Computed values

triclinic RbMnThS$_{4}$ in P$\bar{1}$ by r2SCAN+rVV10 → net magnetic moment μ 0.00 Bohr magnetons per atom